{"compound": "GeSbBr8", "space_group": "P42/nnm", "method": "r2SCAN+rVV10", "theoretical density [g/cc]": 3.78, "signed distance to the hull of all other phases (positive above) [meV/atom]": 91, "cohesion energy [eV per atom]": 2.38, "density of states at the Fermi energy [per eV per atom]": 0.03}
{"compound": "AlSr2S3", "space_group": "C2/m, no. 12", "method": "r²SCAN", "theoretical density [g/cc]": 3.05, "signed distance to the hull of all other phases (positive above) [meV/atom]": 106, "cohesion energy [eV per atom]": 4.60}
{"compound": "Sb2SeBr", "space_group": "R-3m, no. 166", "method": "r2SCAN+D4", "theoretical density [g/cc]": 5.28, "signed distance to the hull of all other phases (positive above) [meV/atom]": 50}
{"compound": "Rh2TeO6", "space_group": "P-31m, no. 162", "method": "r2SCAN+rVV10", "theoretical density [g/cc]": 6.72, "signed distance to the hull of all other phases (positive above) [meV/atom]": 78, "cohesion energy [eV per atom]": 4.44}
{"compound": "BiRuO5", "space_group": "R-3c", "method": "r2SCAN+rVV10", "theoretical density [g/cc]": 7.91, "signed distance to the hull of all other phases (positive above) [meV/atom]": 292, "cohesion energy [eV per atom]": 4.14, "density of states at the Fermi energy [per eV per atom]": 0.29}
{"compound": "SnPtBa2", "space_group": "Cmcm, no. 63", "method": "r²SCAN", "theoretical density [g/cc]": 7.21, "cohesion energy [eV per atom]": 4.01, "density of states at the Fermi energy [per eV per atom]": 0.297}
{"compound": "PbPd9", "space_group": "P4/mmm, no. 123", "method": "r²SCAN", "theoretical density [g/cc]": 12.32, "signed distance to the hull of all other phases (positive above) [meV/atom]": 16, "cohesion energy [eV per atom]": 4.08, "density of states at the Fermi energy [per eV per atom]": 1.08}
{"compound": "Ca3Co2O5", "space_group": "P-3m1", "method": "r2SCAN+U", "theoretical density [g/cc]": 4.44, "signed distance to the hull of all other phases (positive above) [meV/atom]": 90}
{"compound": "AsO", "space_group": "P2_1/c, no. 14", "method": "r2SCAN+rVV10", "theoretical density [g/cc]": 4.63, "cohesion energy [eV per atom]": 3.83}
{"compound": "AlGa2B3", "space_group": "P-3, no. 147", "method": "r²SCAN", "theoretical density [g/cc]": 4.27, "signed distance to the hull of all other phases (positive above) [meV/atom]": 105, "cohesion energy [eV per atom]": 4.57, "density of states at the Fermi energy [per eV per atom]": 0.22}
{"compound": "GaZnSe2", "space_group": "Pm, no. 6", "method": "r2SCAN+rVV10", "theoretical density [g/cc]": 4.88, "signed distance to the hull of all other phases (positive above) [meV/atom]": 115, "cohesion energy [eV per atom]": 3.17}
{"compound": "Ru2IrO5", "space_group": "C2/c", "method": "r²SCAN", "theoretical density [g/cc]": 9.16, "signed distance to the hull of all other phases (positive above) [meV/atom]": 163, "cohesion energy [eV per atom]": 5.16, "density of states at the Fermi energy [per eV per atom]": 0.48}
{"compound": "RuAu2O3", "space_group": "P2_1/c, no. 14", "method": "r²SCAN", "theoretical density [g/cc]": 11.30, "signed distance to the hull of all other phases (positive above) [meV/atom]": 51, "cohesion energy [eV per atom]": 4.20, "density of states at the Fermi energy [per eV per atom]": 0.37}
{"compound": "CoTiW2S6", "space_group": "P3m1", "method": "r2SCAN+rVV10", "theoretical density [g/cc]": 6.70, "signed distance to the hull of all other phases (positive above) [meV/atom]": 65, "cohesion energy [eV per atom]": 5.48, "density of states at the Fermi energy [per eV per atom]": 0.18}
{"compound": "PtPdMn2", "space_group": "Cmmm, no. 65", "method": "r²SCAN", "theoretical density [g/cc]": 11.64, "signed distance to the hull of all other phases (positive above) [meV/atom]": -14, "cohesion energy [eV per atom]": 4.73, "density of states at the Fermi energy [per eV per atom]": 0.09}
{"compound": "Mo2CrO6", "space_group": "P4_2/mnm, no. 136", "method": "r2SCAN+U", "theoretical density [g/cc]": 5.75, "signed distance to the hull of all other phases (positive above) [meV/atom]": 4}
{"compound": "Ti2Nb7S14", "space_group": "Cmcm", "method": "r²SCAN", "theoretical density [g/cc]": 4.71, "signed distance to the hull of all other phases (positive above) [meV/atom]": 3, "cohesion energy [eV per atom]": 5.60, "density of states at the Fermi energy [per eV per atom]": 0.30}
{"compound": "ScB3S6", "space_group": "P31c, no. 159", "method": "r2SCAN+rVV10", "theoretical density [g/cc]": 2.26, "signed distance to the hull of all other phases (positive above) [meV/atom]": 37, "cohesion energy [eV per atom]": 5.03}
{"compound": "Zr9C", "space_group": "P6_3/mmc, no. 194", "method": "r²SCAN", "theoretical density [g/cc]": 6.38, "signed distance to the hull of all other phases (positive above) [meV/atom]": 26, "density of states at the Fermi energy [per eV per atom]": 0.65}
{"compound": "CoGe2S4", "space_group": "C2, no. 5", "method": "r²SCAN", "theoretical density [g/cc]": 3.52, "signed distance to the hull of all other phases (positive above) [meV/atom]": 137, "cohesion energy [eV per atom]": 3.77}
{"compound": "CoAl2Mo8S20", "space_group": "P-3m1", "method": "PBEsol", "theoretical density [g/cc]": 4.61, "signed distance to the hull of all other phases (positive above) [meV/atom]": 68, "density of states at the Fermi energy [per eV per atom]": 0.08}
{"compound": "FePbCs2I5F", "space_group": "Cm, no. 8", "method": "r2SCAN+U", "theoretical density [g/cc]": 5.01}
{"compound": "Zn3Sb2P4", "space_group": "I2_12_12_1, no. 24", "method": "r2SCAN+rVV10", "theoretical density [g/cc]": 4.94, "signed distance to the hull of all other phases (positive above) [meV/atom]": 108, "cohesion energy [eV per atom]": 2.88}
{"compound": "Tl2Pd6H", "space_group": "P4/mmm, no. 123", "method": "r²SCAN", "theoretical density [g/cc]": 12.92, "signed distance to the hull of all other phases (positive above) [meV/atom]": 16, "cohesion energy [eV per atom]": 3.71, "density of states at the Fermi energy [per eV per atom]": 0.39}
{"compound": "Mn5Si3N8", "space_group": "P-4, no. 81", "method": "r²SCAN", "theoretical density [g/cc]": 4.57, "cohesion energy [eV per atom]": 5.15, "density of states at the Fermi energy [per eV per atom]": 0.063}
{"compound": "MnIrGe", "space_group": "P63/mmc", "method": "r2SCAN+rVV10", "theoretical density [g/cc]": 12.28, "signed distance to the hull of all other phases (positive above) [meV/atom]": 67, "cohesion energy [eV per atom]": 5.40, "density of states at the Fermi energy [per eV per atom]": 0.37}
{"compound": "ScLa3Ge3", "space_group": "Cc, no. 9", "method": "r²SCAN", "theoretical density [g/cc]": 5.97, "signed distance to the hull of all other phases (positive above) [meV/atom]": 61, "cohesion energy [eV per atom]": 4.83, "density of states at the Fermi energy [per eV per atom]": 0.42}
{"compound": "BaHgSnTe4", "space_group": "Ama2", "method": "r2SCAN+rVV10", "theoretical density [g/cc]": 6.00, "signed distance to the hull of all other phases (positive above) [meV/atom]": 17, "cohesion energy [eV per atom]": 3.07}
{"compound": "FeSc2TaS6", "space_group": "R3", "method": "r2SCAN+rVV10", "theoretical density [g/cc]": 4.46, "signed distance to the hull of all other phases (positive above) [meV/atom]": 67, "cohesion energy [eV per atom]": 5.54, "density of states at the Fermi energy [per eV per atom]": 0.17}
{"compound": "HfPdO4", "space_group": "Cmmm, no. 65", "method": "r²SCAN", "theoretical density [g/cc]": 8.31, "signed distance to the hull of all other phases (positive above) [meV/atom]": 71, "cohesion energy [eV per atom]": 5.69}
{"compound": "2H-NbS2", "method": "r2SCAN+rVV10", "theoretical density [g/cc]": 4.45, "signed distance to the hull of all other phases (positive above) [meV/atom]": -2, "measured": "density = 4.41 g/cm³ (hexagonal)"}
{"compound": "CuSi2", "space_group": "P-3", "method": "r²SCAN", "theoretical density [g/cc]": 3.93, "signed distance to the hull of all other phases (positive above) [meV/atom]": 84, "cohesion energy [eV per atom]": 4.36, "density of states at the Fermi energy [per eV per atom]": 0.14}